Calculated properties

DFT-PBEsol gives Ba4AsBr5 (Immm) a mean electronic relative permittivity of 4.240 and a long-wavelength refractive index (mean over directions) of 2.059. DFT-PBEsol predicts that orthorhombic Ca2Co2BSi (Immm) (remark: without LO-TO splitting) has a highest zone-center phonon frequency of 821 cm⁻¹. TPSS gives orthorhombic Zr4N (Cmmm) a density of states within about 0.2 eV of the Fermi level of 0.693 states/eV per atom. hybrid DFT (HSE06) predicts that arsenopyrite-type iridium pernitride (ε_[010] = -2.4%, uniaxial) has a calculated smallest direct gap of 1.766 eV, an energy relative to the unstrained cell of 15.59 meV/atom and a uniaxial stress, positive in tension of -23.69 GPa.